- zircon-type LuAsO$_{4}$, (101) surface plane, top layer Lu, then 2 O: r2SCAN meta-GGA perpendicular relaxation of the outermost lutetium atoms away from the slab's central plane -0.35 angstrom
- Heusler Co$_{2}$ZnGe, (100) surface plane, top layer half a plane of ZnGe, then 2 Co: r2SCAN meta-GGA perpendicular relaxation of the outermost zinc atoms away from the slab's central plane -0.07 angstrom, perpendicular relaxation of the outermost germanium atoms away from the slab's central plane -0.11 angstrom
- AuCa2N(001) slab in Cmcm, AuCa2N-terminated, with AuCa2N beneath: r2SCAN meta-GGA perpendicular relaxation of the outermost calcium atoms away from the slab's central plane -0.02 angstrom, perpendicular relaxation of the outermost gold atoms away from the slab's central plane -0.03 angstrom, perpendicular relaxation of the outermost nitrogen atoms away from the slab's central plane -0.13 angstrom
- Ga$_{4}$BiAs$_{3}$ in Amm2, (010) surface plane, top layer half a plane of As, then Ga: r2SCAN+rVV10 perpendicular relaxation of the outermost arsenic atoms away from the slab's central plane 0.08 angstrom
- LaGa$_{2}$Al$_{2}$ in I4/mmm, (001) surface plane, top layer half a plane of La, then Ga: r2SCAN meta-GGA perpendicular relaxation of the outermost lanthanum atoms away from the slab's central plane -0.38 angstrom
- MgSeO$_{3}$·2H$_{2}$O in P2$_{1}$/c, (011) surface plane, top layer OH (out of O$_{2}$H), then 2 H, O (out of O$_{2}$H) and O: r2SCAN meta-GGA perpendicular relaxation of the outermost hydrogen atoms away from the slab's central plane -0.05 angstrom, perpendicular relaxation of the outermost oxygen atoms away from the slab's central plane -0.31 angstrom
- Mg$_{5}$SeS$_{4}$ in I4/mmm, (112) surface plane, top layer half a plane of MgSe, then MgS: r2SCAN meta-GGA perpendicular relaxation of the outermost magnesium atoms away from the slab's central plane -0.04 angstrom, perpendicular relaxation of the outermost selenium atoms away from the slab's central plane 0.33 angstrom
- zinc-blende CdTe in F-43m, (100) surface, ending in half a plane of Cd over Te: r2SCAN+rVV10 perpendicular relaxation of the outermost cadmium atoms away from the slab's central plane -1.51 angstrom
- Nd$_{2}$Ni$_{2}$In in P4/mbm, (100) surface plane, top layer Nd, then Ni: r2SCAN meta-GGA perpendicular relaxation of the outermost neodymium atoms away from the slab's central plane -0.09 angstrom
- Sc$_{2}$PdAg in P4/mmm, (100) surface plane, top layer half a plane of Sc, then PdAg: r2SCAN meta-GGA perpendicular relaxation of the outermost scandium atoms away from the slab's central plane -0.24 angstrom
- CdO in Fm$\bar{3}$m, (111) surface plane, top layer half a plane of O, then Cd: r2SCAN meta-GGA perpendicular relaxation of the outermost oxygen atoms away from the slab's central plane -0.29 angstrom
- B1 NaH, (110) surface plane, top layer half a plane of NaH, then NaH: r2SCAN meta-GGA perpendicular relaxation of the outermost hydrogen atoms away from the slab's central plane -0.09 angstrom, perpendicular relaxation of the outermost sodium atoms away from the slab's central plane -0.16 angstrom
- Sr$_{2}$CuFeO$_{3}$S in P4/nmm, (101) surface plane, top layer O, then Fe: r2SCAN meta-GGA perpendicular relaxation of the outermost oxygen atoms away from the slab's central plane 0.05 angstrom
- ScFeSi in Pnma, (100) surface plane, top layer Sc, then Fe: r2SCAN meta-GGA perpendicular relaxation of the outermost scandium atoms away from the slab's central plane -0.23 angstrom
- Hf$_{3}$Sn$_{2}$S$_{8}$ in C2/m, (100) surface plane, top layer Sn, then 4 S: r2SCAN meta-GGA perpendicular relaxation of the outermost tin atoms away from the slab's central plane -0.18 angstrom
- AgAl$_{5}$S$_{8}$ in F$\bar{4}$3m, (110) surface plane, top layer S (out of AlS$_{2}$), then AlS (out of AlS$_{2}$) and AgAl$_{3}$S$_{4}$: r2SCAN meta-GGA perpendicular relaxation of the outermost sulfur atoms away from the slab's central plane -0.16 angstrom
- KAl$_{2}$Br$_{7}$ in P2$_{1}$/c, (10$\bar{1}$) surface plane, top layer half a plane of Br, then Br, half a plane of Br and AlBr: r2SCAN+rVV10 perpendicular relaxation of the outermost bromine atoms away from the slab's central plane -0.05 angstrom
- Ba$_{3}$BiRuIrO$_{9}$ in Cc, (010) surface plane, top layer half a plane of Ba$_{2}$Bi$_{2}$O$_{2}$, then 4 O: r2SCAN meta-GGA perpendicular relaxation of the outermost oxygen atoms away from the slab's central plane -0.10 angstrom, perpendicular relaxation of the outermost bismuth atoms away from the slab's central plane -0.09 angstrom, perpendicular relaxation of the outermost barium atoms away from the slab's central plane -0.33 angstrom
- CaCr$_{2}$P$_{2}$ in I4/mmm, (103) surface plane, top layer Cr, then P: r2SCAN meta-GGA perpendicular relaxation of the outermost chromium atoms away from the slab's central plane -0.03 angstrom
- SrIrIn$_{2}$ in Cmcm, (100) surface plane, top layer SrIrIn$_{2}$, then SrIrIn$_{2}$: r2SCAN meta-GGA perpendicular relaxation of the outermost strontium atoms away from the slab's central plane -0.04 angstrom, perpendicular relaxation of the outermost iridium atoms away from the slab's central plane -0.27 angstrom, perpendicular relaxation of the outermost indium atoms away from the slab's central plane -0.03 angstrom
- CaPdAgGe$_{2}$ in I$\bar{4}$m2, (112) surface plane, top layer Ge, then CaPdAg: r2SCAN meta-GGA perpendicular relaxation of the outermost germanium atoms away from the slab's central plane 0.11 angstrom
- LaAuOSe in Cmme, (001) surface plane, top layer half a plane of Au, then Se: r2SCAN meta-GGA perpendicular relaxation of the outermost gold atoms away from the slab's central plane -1.17 angstrom
- BaGe3 in P63/mmc, (10-10) surface, ending in Ba over Ge: r2SCAN meta-GGA perpendicular relaxation of the outermost barium atoms away from the slab's central plane -0.17 angstrom
- Ba$_{3}$In$_{2}$O$_{6}$ in I4/mmm, (103) surface plane, top layer Ba, then 2 O: r2SCAN meta-GGA perpendicular relaxation of the outermost barium atoms away from the slab's central plane -0.14 angstrom